## tetragonal Cd3SeTe2 (I-4m2), -0.8% biaxial strain in the (001) plane
GGA-PBEsol results
elastic strain energy: 0.637 meV per atom
mean biaxial stress (tension positive): -0.338 GPa

## monoclinic MgS2 (C2/m)
GGA-PBE results
arithmetic mean of the Voigt and Reuss shear moduli: 15.42 GPa
Hill Young's modulus EH: 42.29 GPa
Poisson's ratio from the Hill-averaged bulk and shear moduli: 0.372
longitudinal acoustic velocity (polycrystalline average): 5.729 km/s
transverse elastic wave velocity in the polycrystal: 2.589 km/s
θD from elastic constants: 313.6 K